DFT results

Q: What does DFT (r2SCAN) give for a vanadium-on-Ti substitution (12-fold site) in Mn1 P2 Ti6 in P31m (1 out of 18)?
A: The cell parameter a is 6.787 angstrom, the c lattice constant is 3.298 angstrom, the average bond length at the dopant site (12 nearest neighbors) is 2.746 angstrom and the volumetric strain based on volume per atom is -0.786 %.

Task: estimate the HISS result for C1 Hf1 Zr1 in P3m1.
Answer: calculated band gap Eg 0.00 eV

Q: What does DFT-PBEsol give for La8SbAs4S3 in R-3m?
A: The elastic stiffness coefficient c33 is 108.5 GPa, the elastic stiffness coefficient c44 is 61.37 GPa, the formation energy referenced to the R-3m phases of La8As5S3 and La8Sb5S3 is 13.38 meV/atom, the Hill-averaged Poisson ratio is 0.261, the polycrystalline longitudinal sound velocity is 4.624 km s⁻¹ and the polycrystalline transverse sound velocity is 2.629 km s⁻¹.

Q: What does r²SCAN-L give for a neutral Sn-on-In antisite in Sr3PtIn3Sn2 in P31m (27-atom cell)?
A: The DOS within ~0.4 eV of EF is 0.361 states/eV per atom.

Task: estimate the DFT (LDA) result for Al1 Bi1 Ni2 Ti2 in I-42d (remark: doubtful: it includes the strain energy of another functional's geometry).
Answer: heat of formation -0.45 eV per atom

Task: estimate the DFT (r2SCAN) result for a neutral Li interstitial (Li_{i}) in As1 Au2 P1 Sr2 in P-6m2 (24-atom cell, μi = μi(pure element)).
Answer: formation enthalpy 1.49 eV

Q: What does DFT (r2SCAN) give for Na4Ag2PSb in Amm2?
A: The cell parameter a is 5.645 angstrom, the lattice parameter b is 8.954 angstrom and the c lattice constant is 7.562 angstrom.

Q: What does DFT (LDA) give for Lu1 O4 Sb1 in P4/nbm (remark: doubtful: it includes the strain energy of another functional's geometry)?
A: The heat of formation is -2.68 eV per atom.

Task: estimate the DFT (r2SCAN) result for Fe2 Pd7 in Fmmm.
Answer: V/N 14.5 Å3/atom

Q: What does PBEsol+DMFT give for RbCuMnTeS in C2221 (remark: not the ground state)?
A: The largest local d moment surviving at long times in the paramagnet is 4.735 μ_B and the maximum equal-time d-shell moment is 4.764 μ_B.

Task: estimate the MACE-MPA-0 (machine-learned potential) result for Fe1 Ru3 Sc4 in I4/mmm.
Answer: heat of formation -0.42 eV per atom

Task: estimate the r²SCAN+rVV10 result for Pt2AgB in R3m.
Answer: DOS within ~0.2 eV of EF 0.222 states/eV per atom and Fermi velocity averaged over the Fermi surface 7.346 10⁵ m/s

Task: estimate the PET-OMat-S (machine-learned potential) result for Al6 Fe4 Mn1 Re1 in C2/m.
Answer: Hill-averaged shear modulus GH 55.77 GPa, VRH Young's modulus 150.1 GPa, highest Γ-point phonon frequency of the simulation cell 407.0 cm^-1, Hill-averaged Poisson ratio 0.345, polycrystalline longitudinal sound velocity 5.862 km s⁻¹ and polycrystalline transverse sound velocity 2.849 km s⁻¹

Q: What does hybrid DFT (HSE06) give for Cl2 Cs2 F4 Rh1 in I4/mmm?
A: The cell parameter a is 7.079 angstrom, the c lattice constant is 8.992 angstrom, the mass per unit volume is 3.800 g/cm^3, the nearest-neighbor distance averaged over all atoms is 2.331 angstrom and the min. internuclear distance is 1.898 angstrom.

Q: What does DFT-PBEsol give for the (110) surface of Ir8Ni in I4/mmm (11.4 Å film)?
A: The DOS within ~0.2 eV of EF is 1.251 states/eV per atom.

Q: What does r²SCAN+D4 give for the neutral Zn vacancy (V_{Zn}) (site 3 of 4) in Cd1 Se2 Te1 Zn2 in Cm (36-atom cell, μi = μi(pure element)) (remark: doubtful: it includes the strain energy of another functional's geometry)?
A: The formation enthalpy is 3.39 eV.

Task: estimate the hybrid DFT (HSE06) result for a Sb-on-Sn substitution (Sb_{Sn}) in Cr1 O2 Sn1 in P6_3/mmc (1 out of 8) (remark: doubtful: it includes the strain energy of another functional's geometry).
Answer: substitutional energy 0.40 eV

Task: estimate the AM05 result for an Au-on-Si substitution (Au_{Si}) in Mg2 O4 Si1 in P-3m1 (1 out of 6).
Answer: total spin magnetic moment of the cell 1 μ_B and maximum atom-resolved spin moment 0.503 μ_B

Task: estimate the r²SCAN+rVV10 result for Ge substituting for Co in Cr2CoGaO6 in R3 (1 in 4) (remark: doubtful: the cells may be in different spin or electronic states, so their differences needn't come from the stated change).
Answer: total spin magnetic moment of the cell 31 μ_B and maximum atom-resolved spin moment 2.518 μ_B

Q: What does r²SCAN+D3(BJ) give for a 2D sheet of Se10 Sn2 Ta1 Ti2 in C2/m (1L) (remark: doubtful: the cells may differ in a second way, such as a distortion that only some of them made, so their differences needn't come from the stated change)?
A: The DOS within ~0.2 eV of EF is 0.316 states/eV per atom.

Task: estimate the BEEF-vdW result for the (111) surface of Ga3 Mg1 in Pm-3m (11.9 Å slab).
Answer: DOS within ~0.2 eV of EF 0.374 states/eV per atom

Task: estimate the hybrid DFT (HSE06) result for a C-on-N substitution (C_{N}) (next to 2 Al and 2 Sc) in Al3 N8 Sc5 in P-4 (1 out of 16).
Answer: calculated widest DOS gap near the Fermi level EF 2.055 eV, calculated electronic gap between occupied and empty levels 2.055 eV, total spin magnetic moment of the cell 1 μ_B and maximum atom-resolved spin moment 0.513 μ_B

Q: What does DFT-PBEsol give for a neutral Pm interstitial (Pm_{i}) in hexagonal Pm2O3 (O-rich case, periodic cell with 30 atoms)?
A: The formation enthalpy is 13.65 eV.

Task: estimate the DFT-PBEsol result for the (010) surface of AlCu in P21/m (6.0 Å film) (remark: doubtful).
Answer: WF 4.72 eV

Q: What does hybrid DFT (HSE06) give for In1 Ni1 O3 in R3c?
A: The maximum atom-resolved spin moment is 1.187 μ_B.

Task: estimate the DFT-PBEsol result for Cl4 Cs2 O2 Pu1 in C2/m.
Answer: min. internuclear distance 1.751 angstrom

Q: What does MS0 give for neutral Au on the Y site (Au_{Y}) (next to 4 Al and 3 Au) in Al1 Au3 Y4 in Pmm2 (periodic cell with 32 atoms)?
A: The DOS within ~0.4 eV of EF is 0.728 states/eV per atom.

Q: What does DFT (r2SCAN) give for the (100) surface of Co2 Sb2 Sr1 in I4/mmm (8.6 Å slab)?
A: The WF is 4.13 eV.

Task: estimate the DFT (r2SCAN) result for Ag1 Ru1 Sc1 Zr1 in P4mm.
Answer: cell parameter a 3.211 angstrom and c lattice constant 7.203 angstrom

Task: estimate the AM05 result for a (10-10)-cut slab of Co3 Fe1 Sc2 (approximately 8 Å thick, indexed in the unit cell of the ordered structure).
Answer: WF 2.91 eV

Q: What does PET-OMAD-S (machine-learned potential) give for C3 Sc2 W2 in C2/m?
A: The compression modulus is 168 GPa.

Task: estimate the hybrid DFT (HSE06) result for K substituting for Ba in BaPtBi3 in P1 (1 in 6).
Answer: DOS within ~0.4 eV of EF 0.414 states/eV per atom